Calculated properties

| compound | symmetry | system | method | remark | result |
|---|---|---|---|---|---|
| wurtzite AlN | P63mc | Mg on Al's site next to Mg on Al's site, charge +1, spin 3/2, about C1 symmetry | HSE06 | - | total net spin on aluminum atoms -0.02 electrons; total net spin on magnesium atoms 0.09 electrons; total net spin on nitrogen atoms 2.94 electrons |
| α-aluminum(III) oxide | - | Ga(Al)–Ge(Al), charge 0, spin 1/2, about C3 symmetry | HSE06 | this charge is never the stable one | total net spin on aluminum atoms 0.02 electrons; total net spin on gallium atoms 0.00 electrons; total net spin on germanium atoms 0.39 electrons; total net spin on oxygen atoms 0.59 electrons |